Within PBE0-D3(BJ)//ωB97X-D3(BJ), the gas-phase dissociative electron attachment e⁻ + RuMeF3 → RuMeF2 + F⁻ (remark: not checked against measurements; a ground state's spin is unsure) is found to have a thermodynamic threshold (T = 0 K) of -0.02 eV.

Within r²SCAN-D4//ωB97X-D3(BJ), the gas-phase dissociative electron attachment e⁻ + InFCl2 → InFCl + Cl⁻ (remark: not checked against measurements) is found to have a thermodynamic threshold (T = 0 K) of 0.00 eV.

the gas-phase dissociative ionization e⁻ + SiMe3I → SiMe3⁺ + I + 2 e⁻ was studied in B2GP-PLYP-D3(BJ)//ωB97X-D3(BJ) (remark: not checked against measurements), where its thermodynamic threshold (T = 0 K) equals 9.67 eV.

the gas-phase ion-pair formation e⁻ + AlMe(tBu) → Al(tBu)⁺ + CH3⁻ + e⁻ was studied in CCSD(T)//ωB97X-D3(BJ) (remark: not checked against measurements), where its thermodynamic threshold (T = 0 K) equals 8.92 eV.

the gas-phase dissociative ionization e⁻ + Hf(vinyl)Cl3 → HfCl3 + C2H3⁺ + 2 e⁻ was studied in r²SCAN-D4//ωB97X-D3(BJ) (remark: not checked against measurements), where its thermodynamic threshold (T = 0 K) equals 12.29 eV.

the gas-phase ion-pair formation e⁻ + TaF4(OSiMe3) → TaF3(OSiMe3)⁺ + F⁻ + e⁻ was studied in ωB97M-V//ωB97X-D3(BJ) (remark: not checked against measurements), where its thermodynamic threshold (T = 0 K) equals 9.09 eV.

the gas-phase DI channel e⁻ + SiF3I → 2e⁻ + SiF3⁺ + I was studied in B2GP-PLYP-D3(BJ)//ωB97X-D3(BJ) (remark: not checked against measurements), where its thermodynamic threshold (T = 0 K) equals 12.45 eV.

the gas-phase ion-pair formation e⁻ + AlH2(OSiMe3) → AlH(OSiMe3)⁺ (rearranged) + H⁻ + e⁻ was studied in PBE0-D3(BJ)//ωB97X-D3(BJ) (remark: not checked against measurements), where its thermodynamic threshold (T = 0 K) equals 9.23 eV.

Within ωB97M-V//ωB97X-D3(BJ), the gas-phase dissociative electron attachment e⁻ + BH(OtBu) → B(OtBu) + H⁻ (remark: not checked against measurements) is found to have a thermodynamic threshold (T = 0 K) of 1.42 eV.

the gas-phase ion-pair formation e⁻ + NSi2H6 → SiH3N⁺ (rearranged) + SiH3⁻ + e⁻ (parent molecule: disilylaminyl radical) was studied in B2GP-PLYP-D3(BJ)//ωB97X-D3(BJ) (remark: not checked against measurements), where its thermodynamic threshold (T = 0 K) equals 9.76 eV.

Within B2GP-PLYP-D3(BJ)//ωB97X-D3(BJ), the gas-phase ion-pair process e⁻ + TeO(OH)2 → TeO(OH)⁺ + OH⁻ + e⁻ (remark: not checked against measurements) is found to have a thermodynamic threshold (T = 0 K) of 10.00 eV.

the gas-phase dissociative ionization e⁻ + B2Cl4 → BCl2BCl⁺ + Cl + 2 e⁻ (parent molecule: diboron tetrachloride) was studied in r²SCAN-D4//ωB97X-D3(BJ) (remark: not checked against measurements), where its thermodynamic threshold (T = 0 K) equals 12.32 eV.